Within r2SCAN, an In atom (bonded to 6 O at 2.11 to 2.56 Å) in amorphous In2O3 (quenched sample no. 1, free of defects) (remark: such values missed their lab check, which had only other elements; a learned potential made the glass) is found to have a C_Q(¹¹⁵In) of -212 MHz and an EFG asymmetry parameter η of 0.63.
Within PBEsol + Boltzmann transport, Al-terminated Cmmm Al2Ti(010) with a flat, clean surface (cut with its top layer 1.89 Å above the next (Ti) layer, primitive surface cell, with the a axis shorter than b) (remark: the same calculation in r2SCAN missed its lab check on pure metals) is found to have a diffusivity of surface scattering, 1 - p (0 if perfectly specular) of 0.076, a resistivity size-effect coefficient per surface, Δρ × t, thick-film limit, average over current directions of 2.89 μΩ cm nm, a thickness-normalized surface resistivity contribution, Δρ·t per surface, thick film, [100] current direction of 2.89 μΩ cm nm, a thickness-normalized surface resistivity contribution, Δρ·t per surface, thick film, [001] current direction of 2.87 μΩ cm nm, a degree of diffuse electron scattering 1 - p without relaxation (0 when purely specular) of 0.081 and a resistivity increase due to surface scattering times film thickness, per surface, for thick films with specularity set to zero of 38.00 μΩ cm nm.
A C atom (in CH3Ga; bonded to 3 H and Ga) of reacted GaMe3 (split into CH3Ga (on Ru) and 2 × CH3 (on Ru)) on Ru(0001)-(2×2) with 0.25 ML of O in hcp sites (adsorbed at a surface density of 0.99 × 10¹⁴ per cm²) was studied in RPBE ΔSCF on r2SCAN+rVV10 geometries (remark: its lab check passed, but had no case like this; other products may be lower), where its C 1s core-level binding energy (CLBE, Fermi-level reference, aligned to one measured peak) equals 283.76 eV.
Within r2SCAN ΔSCF on r2SCAN+rVV10 geometries, a surface Ru atom (bonded to H, 6 Al and 4 Ru, and to S of the adsorbate; 0.1 Å above the adsorbate-free surface's top heavy atom; one of 2 alike) beside reacted H2S (split into S (on Al and Ru) and 2 × H (on Ru)) on clean (110) surface of RuAl (adsorbed at a surface density of 1.00 × 10¹⁴ per cm²) (remark: its lab check passed, but had no case like this; other products may be lower) is found to have a Ru 3d5/2 binding energy shift relative to the substrate peak of 0.46 eV, a ΔBE_initial(Ru 3d5/2) vs. substrate peak of 0.50 eV and a final-state contribution to the Ru 3d5/2 core-level shift relative to the substrate peak of -0.04 eV.
A C atom (in C5H8O2; bonded to O and 2 C, and to C of the surface) of reacted acetylacetone (enol) (turned into C6H11O2 (with CH3 from the slab, on Si)) on α-cristobalite SiO2(101) with 4.9 Si-CH3 per nm² (coverage 0.61 per nm²) was studied in PBEsol ΔSCF on r2SCAN+rVV10 geometries (remark: not checked against measurements; other products may be lower), where its C 1s CLS (ref. C in gas-phase acacH, bonded to O and 2 C, heavy-neighbour distances 1.31, 1.38 and 1.49 Å) equals -1.20 eV.
Within transition-state theory on r2SCAN+rVV10, the reaction Si-O + HF → Si-F + H-O of one molecule with one Si-O bond in Si28B6P4O75 model of BPSG with three B and two P for every 14 Si (attack at Si 4-fold coordinated by O, leaving O linked to 1 B and 1 Si with a 130° bond angle, one 1.61 Å bond chosen for low product energy) (remark: not checked against measurements; the glass is a bond-switching model; may be several orders of magnitude too high; no tunnelling or back reaction) is found to have a decadic logarithm of the rate coefficient in s⁻¹ for a molecule in the site neighbouring the bond at 25 °C of -10.4 and a log10(r/s⁻¹) for the per-bond rate r at 25 °C and an equilibrium gas pressure of 1 bar of -12.6.
the dissociative (e,2e) reaction of gas-phase SeI leading to I⁺ and atomic Se was studied in r2SCAN-D4//ωB97X-D3(BJ) (remark: not checked against measurements), where its thermochemical threshold at 0 K equals 12.53 eV.
Within scalar-relativistic LDA, a pair of neutral N and Zr atoms in vacuum (lowest-energy state found, classical scattering from the repulsive branch, as a function of c.m. collision energy) (remark: not checked against measurements) is found to have a momentum-transfer cross section at 100 eV of 2.46 Å², a momentum-transfer cross section at 300 eV of 1.52 Å², a momentum-transfer cross section at 1000 eV of 0.726 Å² and a momentum-transfer cross section at 3000 eV of 0.321 Å².
Within ωB97M-V without VV10//ωB97X-D3(BJ), gaseous CF3CH2 (name: 2,2,2-trifluoroethyl radical) is found to have a molecular dipole moment of 2.26 D.
Within r2SCAN+rVV10, an unsupported (101) nanosheet comprising 3 cationic layers of t-Hf0.5Zr0.5O2 (P42/nmc) (indices defined for lattice constants 3.6, 3.6, 5.2 Å, hafnium and zirconium occupying alternate planes, nothing adsorbed) (remark: not checked against measurements; it may have no barrier to the lower form; only metastable) is found to have an average M–O_3c bond length at the higher-vacuum-level surface of 2.23 Å, an average Bader charge of 3-fold cation-coordinated oxygen at the higher-vacuum-level surface of -1.34 e, an average M–O_4c bond length at the higher-vacuum-level surface of 2.20 Å and an average Bader charge of 4-fold cation-coordinated oxygen at the higher-vacuum-level surface of -1.34 e.
An O atom (bonded to 2 In and 2 Zn; 3.32 Å from the defect) at an O vacancy (charge +2; the missing O was bonded to 3 In and 1 Ga; nearest metals In at 2.2 Å, In at 2.4 Å, Ga at 2.6 Å, In at 2.8 Å and In at 3.8 Å) in amorphous In-Ga-Zn oxide (In:Ga:Zn = 4:1:1) was studied in r2SCAN (remark: such values missed their lab check; a learned potential made the glass), where its nuclear quadrupole coupling constant C_Q of ¹⁷O equals 1.63 MHz and its EFG asymmetry parameter η equals 0.40.
IrSi (space group Pnma) (0.2 at.% excess Si) was studied in RPBE + dilute-defect thermodynamics (remark: the same calculation in r2SCAN missed its lab check on diffusion in compounds; the perfect crystal would probably distort at 0 K; the crystal distorts easily, so it may depend on the cell; may not be converged with the cell's size), where its Q_eff (Si interstitial, ∥ c, 300 °C), formation plus migration equals 1.85 eV.
HCO adsorbed on Ir(111) precovered with 5.8 CH per nm² (1.03 nm² cell) was studied in r2SCAN+rVV10//rev-vdW-DF2 (remark: the same calculation in rev-vdW-DF2 missed its lab check on clean surfaces), where its formation energy relative to CH4(g), H2O(g) and H2(g) equals 1.51 eV and its ΔE_ads relative to the clean surface (positive = weaker adsorption) equals 0.32 eV.
Within scalar-relativistic r2SCAN, a pair of neutral Mg and Mo atoms in vacuum (lowest state found, E_int/Vnn, with Vnn the nuclear repulsion energy) (remark: not checked against measurements) is found to have a screening function of the repulsive pair potential at 0.5 Å of 0.0694, a screening function of the repulsive pair potential at 0.6 Å of 0.0462, a screening function of the repulsive pair potential at 0.7 Å of 0.0323, a screening function of the repulsive pair potential at 0.8 Å of 0.0238, a screening function of the repulsive pair potential at 0.9 Å of 0.0179 and a screening function of the repulsive pair potential at 1 Å of 0.0134.
Within HSE06, H_i near the interfaces of HfO2 with a SiO2 interlayer on Si(001) (Δz = 0.7 Å into Si from interface 1 (top (001) face, Si against SiO2), 2 Si bonded in the +1 state, 1 Si in the -1 state) (remark: one site in one model) is found to have a net spin moment, q = 0 of 1 Bohr magnetons, a nearest-neighbor distance of the H atom, to Si, charge state 0 of 1.506 Å, a partial charge of the hydrogen atom from intrinsic atomic orbitals, charge state 0 of -0.16 e and a maximum Hirshfeld spin moment on a single atom (Si), charge state 0 of 0.40 Bohr magnetons.
Within ωB97M(2)//PBE0-D3(BJ), the gas-phase reaction Si(nBu)(OMe)3 → SiH(OMe)3 + C4H8 (C4H8: 1-butene) (remark: not checked against measurements) is found to have a single-step barrier height in enthalpy at 298 K of 324.1 kJ/mol.
the exit-channel complex of the protolysis Ir(CH2CHCH2)(CO)3(g) + CH3OH(g) → Ir(CH3O)(CO)3(g) + CH3CHCH2(g) (2S+1 = 1) was studied in PW6B95-D3(BJ)//ωB97X-D3(BJ) (remark: not checked against measurements), where its H − H(separated reactants) at 298 K equals -5.9 kJ/mol.
orthorhombic La2Zn5Sn (space group Cmcm, #63) (r²SCAN geometry, a < c < b setting) was studied in r2SCAN + Boltzmann transport with a constant relaxation time (remark: this method missed its lab check on Hall coefficients for a constant mean free path; the mean Hall coefficient's sign depends on the scattering that is assumed; so anisotropic that a polycrystal's value can lie far from the mean), where its normal Hall coefficient at 295 K (low field along a, negative for n-type conduction) equals -5.85 ×10⁻¹⁰ m³/C, its ordinary Hall coefficient R0 at 295 K in a weak field parallel to b (negative for electron-like carriers) equals 1.70 ×10⁻¹⁰ m³/C, its low-field ordinary RH (295 K, H ∥ c) equals 7.70 ×10⁻¹⁰ m³/C and its direction-averaged initial slope dρ_H/dB of the ordinary Hall resistivity at 295 K (negative if electron-like) equals 1.18 ×10⁻¹⁰ m³/C.
a free-standing wurtzite (P6_3mc) AlN(10-10) slab with 6 cation layers (2×1 supercell, 3 HF adsorbed on each surface per 31 Å² cell) was studied in r2SCAN+rVV10 (remark: not checked against measurements; some molecules are loosely bound and turn easily; sensitive to the arrangement of H; the k-mesh can miss a band edge), where its electron affinity from the bulk CBM, averaged over both surfaces equals 3.59 eV.
yttrium-substituted ZrO2 in the ferroelectric o-phase (Pca21) with a cation doping level of 6.25%, a compensating vacancy concentration of 1.56% of O sites and sequential dopant filling of adjacent (001) cation layers (unstrained Zr30Y2O63 supercell) was studied in HSE06 (remark: not checked against measurements), where its unit-cell edge length a equals 5.261 Å, its lattice constant b equals 5.079 Å and its c-axis lattice parameter equals 5.114 Å.
Within ωB97M-V/SMD//B3LYP-D4 with no outer waters, the aqueous conversion of [MoF5(H2O)] (octahedral, doublet) to [MoF5(H2O)2] (capped trigonal prismatic, doublet) (reaction balanced with liquid water) (remark: not checked against measurements) is found to have a standard Gibbs energy change at 25 °C of 25.5 kJ/mol.
A Zn atom (neighbours O at 1.93, 2.00 and 2.04 Å; H at 1.67 Å; nearest metal Zn at 2.66 Å; 1.67 Å from the defect) at an O vacancy holding one H (charge +1; as H on metal; the missing O was bonded to 2 In and 2 Zn; nearest metals Zn at 1.9 Å, In at 2.1 Å, In at 2.9 Å, Zn at 3.1 Å and Ga at 3.1 Å) in amorphous indium gallium zinc oxide with an atomic ratio of In:Ga:Zn = 3:1:2 was studied in HSE06 on r2SCAN geometries (remark: such values missed their lab check; a learned potential made the glass), where its C_Q(⁶⁷Zn) equals 18.8 MHz and its EFG asymmetry parameter η equals 0.71.
interstitial H in amorphous InGaZnO4 of low density (5.24 g/cm³) (168-atom sample no. 6, Fermi level at the conduction band minimum, against ½H2) was studied in HSE06 (relaxed in HSE06) (remark: a learned potential made the glass; the activation energy is too high, to judge by measurements), where its E_f + Em (lowest formation energy, long-range migration barrier), q = +1 equals 0.64 eV.
Within r2SCAN+rVV10//rev-vdW-DF2, the elementary step Ta(NH)Cl2* → Ta(NH)Cl* + Cl* on the N-terminated (10-11) surface of ε-phase TaN (remark: the same calculation in rev-vdW-DF2 missed its lab check; the barrier may be far too high, as the path may not begin at the reactant's lowest pose) is found to have an energy barrier for the surface reaction from the adsorbed initial state of 0.67 eV.